| compound | symmetry | case | theory | remark | result |
|---|---|---|---|---|---|
| tetragonal AuGaZn4 | #123 | Si(Ga) defect, substituted fraction x = 1/4 | r²SCAN+D3(BJ) | doubtful | substitutional energy 0.6 eV |
| GaAlP2 | R-3m | (11-20) surface, 9.6 Å film | LDA | doubtful: it includes the strain energy of another functional's geometry | surface energy 1.1 J m-2 |
| Ba2CaAu | R3m | (11-20) surface, 6.7 Å film | SOGGA | - | electronic DOS in a window of about ±0.2 eV centered on the Fermi energy 1.302 states/eV per atom |
| rhombohedral Ir4Zr3 | #148 | Pt(Ir) defect (14-fold site), substituted fraction x = 1/16 | BEEF-vdW | - | substitutional energy -0.6 eV |
| Hf2Ta3 | C2/m | - | PBEsol | - | V/N 19 Å³ per atom |
| GaAlSb2 | I-42d | As substituting for Sb, 1 in 16 | HSE06 | - | computed widest gap in the density of states around EF 1.235 eV; computed energy gap between occupied and unoccupied states 1.235 eV |
| tetragonal BNi2 | #140 | Sc(Ni) defect, substituted fraction x = 1/16 | optB88-vdW | - | electronic DOS in a window of about ±0.4 eV centered on the Fermi energy 0.556 states/eV per atom |
| orthorhombic Ga3SiV2 | #43 | - | r2SCAN | - | density 5.792 g cm⁻³; average distance from each atom to its closest neighbor 2.537 Å; a 5.130 Å; b 17.02 Å; c 8.911 Å; average bond length from Ga to its 8 closest atoms 2.703 Å |
| orthorhombic B4Cr | #71 | N(B) defect, substituted fraction x = 1/24 | LDA | - | electronic DOS in a window of about ±0.4 eV centered on the Fermi energy 0.146 states/eV per atom |
| trigonal ordered Ba0.5Ca0.5AgZn | #164 | (11-20) facet, 7.0 Å thin film | HSEsol+SOC | doubtful: it includes the strain energy of another functional's geometry | surface energy 0.8 J m-2 |
| Ge3Bi12SiTe20 | P31m | - | r²SCAN+rVV10 | - | computed widest gap in the density of states around EF 0.383 eV; computed energy gap between occupied and unoccupied states 0.000 eV |
| K2PdTe2 | Immm | - | PBEsol | - | bulk modulus K 24 GPa |
| trigonal Ba3O9SrTa2 | #164 | Al(Ta) defect, substituted fraction x = 1/4 | HSE06 | - | computed widest gap in the density of states around EF 2.585 eV; computed energy gap between occupied and unoccupied states 1.633 eV; total magnetic moment per cell 2 μ_B; maximum local spin moment 0.614 μ_B |
| tetragonal CuPd9Zn2 | #123 | Ga(Zn) defect, substituted fraction x = 1/8 | optB88-vdW | doubtful: it includes the strain energy of another functional's geometry | substitutional energy -0.4 eV |
| monoclinic BaCu2Ga5 | #12 | - | r2SCAN | - | electronic DOS in a window of about ±0.4 eV centered on the Fermi energy 0.293 states/eV per atom |
| orthorhombic CaCuO2 | #65 | (110) facet, 8.1 Å thin film | PBEsol | - | electronic DOS in a window of about ±0.2 eV centered on the Fermi energy 0.967 states/eV per atom |
| trigonal AuSbSn | #156 | - | HSE06 | - | electronic DOS in a window of about ±0.4 eV centered on the Fermi energy 0.461 states/eV per atom |
| monoclinic Pb6S5Te | #10 | Se(Te) defect, substituted fraction x = 1/4 | PBEsol | - | computed energy gap between occupied and unoccupied states 0.079 eV |
| BaAu2InSn | P4/nmm | (110) surface, 9.8 Å film | WC | - | workfunction 3.4 eV |
| monoclinic Cd2SeTe2Zn | #8 | (010) facet, 6.6 Å thin film | HSE06 | - | computed direct band gap 2.416 eV |
| AgZn3GaS5 | P1 | B substituting for Zn (site 1 of 6), 1 in 12 | r2SCAN | - | a 6.264 Å; b 6.681 Å; c 10.21 Å; average distance from the dopant site to its 4 nearest neighbors 1.973 Å; relative variation of the volume per atom -1.755 % |
| rhombohedral Ba3NiO4 | #167 | Cl(O) defect (next to 6 Ba), substituted fraction x = 1/16 | HSE06 | doubtful: the run may have ended in a false, metastable or unconverged electronic or spin state | computed widest gap in the density of states around EF 0.909 eV; computed energy gap between occupied and unoccupied states 0.705 eV; maximum local spin moment 1.555 μ_B |
| NaYTl2Cl6 | R-3 | (11-20) surface, 11.3 Å film | HISS | - | computed band gap 5.1 eV |
| MgZn4Se4Te | Imm2 | (010) surface, 8.2 Å film | LDA | doubtful: it includes the strain energy of another functional's geometry | surface energy 0.6 J m-2 |
| orthorhombic AgAu2GeSr | #44 | (010) facet, 9.0 Å thin film | AM05 | doubtful: it includes the strain energy of another functional's geometry | surface energy 0.9 J m-2 |
| CoV | - | (110) thin film, ca. 10 Å thick, outermost cobalt exchanged for copper | r2SCAN | doubtful | workfunction 4.5 eV |
| Pb2Sn4Se5Te | P3m1 | Au substituting for Sn (site 2 of 4), 1 in 12 | PBEsol | - | substitutional energy 1.5 eV |
| hexagonal AsMnNb | #189 | (10-10) facet, 5.6 Å thin film | HSE12s | not the ground state | total magnetic moment per atom 0.9 Bohr magnetons per atom |
| GaAlBP3 | P3m1 | - | HSE06 | - | computed widest gap in the density of states around EF 1.236 eV; computed energy gap between occupied and unoccupied states 1.236 eV |
| Hf2CuGa | Fm-3m | Co substituting for Cu, 25% Co | PBEsol+DMFT | doubtful: the cells may differ in a second way, such as a distortion that only some of them made, so their differences needn't come from the stated change | largest screened d-shell local moment in the paramagnetic phase 0.305 μ_B; maximum equal-time d-shell moment 1.462 μ_B |
| LaRuZn | - | (10-10) thin film, ca. 12 Å thick, in the ordered crystal's own setting, outermost La sites occupied by Y | HSE06 | - | computed band gap 0.0 eV |
| Ag5Te2Se | C2/c | (110) surface, 8.7 Å film | HSE03 | - | computed band gap 0.2 eV |